First-principles data

## Zr5TiO2 in Pmm2
PBEsol results
formation energy: -1.46 eV/atom

## MgSn3Br8 in R-3m
r2SCAN+rVV10 results
volume: 31.7 Å³/atom

## SrFeO3 in R-3m
r²SCAN results
volume: 11.5 Å³/atom

## MoCl4 in P-1
r2SCAN linear response results
Curie-Weiss temperature by linear response: -71 K
experimental value: MoCl4 (phase not stated): Curie-Weiss temperature -34 K

## Fe2OF4 in I4/mmm
r2SCAN+U results
net magnetic moment: 0.00 μB/atom

## CsCaAlF6 in F-43m
r²SCAN results
calculated least direct gap: 8.23 eV

## Mn7O6F2 in Imm2
r2SCAN+U results
density: 4.28 g/cm³
energy above competing phases: 92 meV/atom

## AgMoF8 in P31c
r2SCAN+U results
calculated band gap: 0.87 eV

## KGaH2 in Cmcm
HSE06 results
calculated band gap: 1.80 eV

## Zr3N3SBr in Cmcm
r²SCAN results
net magnetic moment: 0.00 μB/atom

## LiV2Cl6 in Pnnm
r²SCAN results
states at Fermi level: 0.319 per eV per atom

## Mg2CdWN4 in Pc
r²SCAN results
formation energy: -0.75 eV/atom

## LaCu2B2C in I4/mmm
r²SCAN results
volume: 12.6 Å³/atom

## AuGa2 in Fm-3m
PBE results
bulk modulus: 68 GPa

## YOI in P4/nmm
HSE06 results
calculated band gap: 4.45 eV

## KTaS3 in Cc
r2SCANh results
calculated least direct gap: 2.00 eV
density: 3.88 g/cm³

## GdWB2 in Pmmn
r²SCAN results
volume: 14.2 Å³/atom

## Bi3SbI2Br2 in Cm
r2SCAN+rVV10 results
calculated band gap: 0.73 eV

## CsRbTe in P4/nmm
PBE results
volume: 52.1 Å³/atom

## ScFe4Si8 in I4/mmm
r²SCAN results
volume: 11.9 Å³/atom

## RbBiF6 in P312
HSE06 results
calculated band gap: 5.88 eV

## NiPt3Si2 in P-62m
r²SCAN results
formation energy: -0.64 eV/atom

## KYbO2 in P6_3/mmc
LDA results
density: 6.99 g/cm³
states at Fermi level: 1.46 per eV per atom
experimental value: KYbO2 (α-NaFeO2 type, R-3m): density 6.54 g/cm³ (powder, directly measured, not X-ray density)

## Na3BiO4 in P2/c
r²SCAN results
energy to give off O2: 2.55 eV per molecule
mass that the first step gives off as O2: 4.7 %